DFT results

DFT (LDA) run on orthorhombic ScGaAlN3 [Imm2], at 7.5 GPa finished: computed smallest valence-to-conduction band gap at the same k-point = 1.997 eV
hybrid DFT (HSE06) run on FeSi2 [P42/mnm], on the lattice of FeGe2 finished: computed smallest valence-to-conduction band gap at the same k-point = 1.755 eV; vs observed: unstrained FeSi2 (β, Cmce): smallest direct gap = 0.85 eV (298 K, optical measurements)
vdW-DF-C09 run on tetragonal HfZrO4 [I-4m2], -1.5% biaxial strain in the (001) plane finished: computed smallest valence-to-conduction band gap at the same k-point = 4.314 eV
hybrid DFT (HSE06) run on monoclinic Rb2InScS4 [P2/m], on the lattice of Rb2YScS4 finished: computed smallest valence-to-conduction band gap at the same k-point = 2.550 eV
DD-RSH-CAM run on orthorhombic CaS3 [Aea2] finished: computed smallest valence-to-conduction band gap at the same k-point = 2.445 eV
hybrid DFT (HSE06) run on spinel ZnGa2O4 [Fd-3m], -0.5% uniaxial strain along [111] finished: computed smallest valence-to-conduction band gap at the same k-point = 4.599 eV
hybrid DFT (HSE06) run on Rb2MgH4 [I4/mmm], on the lattice of Cs2MgH4 finished: computed smallest valence-to-conduction band gap at the same k-point = 4.359 eV
EV93 run on monoclinic PdSeO4 [C2/c], on the lattice of PdSO4 finished: computed smallest valence-to-conduction band gap at the same k-point = 1.663 eV
DFT-PBEsol run on cubic Li4AuCl3 [Pm-3m] finished: computed smallest valence-to-conduction band gap at the same k-point = 3.521 eV
HISS run on trigonal GeZr2S3Se3 [P3m1] finished: computed smallest valence-to-conduction band gap at the same k-point = 1.682 eV
DFT (LDA) run on NaAlPH [P63mc] finished: computed smallest valence-to-conduction band gap at the same k-point = 2.819 eV
B3LYP run on tetragonal CdIn2O4 [P-42m] finished: computed smallest valence-to-conduction band gap at the same k-point = 2.353 eV